SrP2O6 [C2/m]; TASK; me*: 0.61 mₑ